{"formula": "Sn4GeS4Se6", "sg": "P3m1", "case": "In substituting for Sn (site 2 of 4), 1 in 12", "xc": "r2SCAN+D3(BJ)", "substitution energy [eV]": 0.36}
{"formula": "Sc6Te2Se", "sg": "C2/m", "xc": "DFT-PBEsol", "volume [Å³/atom]": 22.0}